| crystal | space group | system | method | average volume per atom [Å3/atom] |
|---|---|---|---|---|
| Mo3WSe8 | Imm2 | +2.4% biaxial strain in the (010) plane | PBE+D3(BJ) | 20.5 |